First-principles data

1. TaVCN (Pmm2), +0.75% uniaxial strain along [100]: DFT-r2SCAN a-axis length 2.788 angstrom, lattice parameter b 2.906 angstrom, lattice parameter c 9.949 angstrom, mass density 10.63 g cm⁻³, ⟨dNN⟩ 2.153 angstrom, minimum first-shell distance around Ta 2.186 angstrom
2. Hf2TiS3Se3 (P3m1), +2.4% biaxial strain in the (0001) plane: PBE+D3(BJ) a-axis length 3.678 angstrom, lattice parameter c 17.33 angstrom, mass density 6.038 g cm⁻³, ⟨dNN⟩ 2.558 angstrom, minimum first-shell distance around Ti 2.452 angstrom, distance from titanium to the furthest atom in its first coordination sphere 2.617 angstrom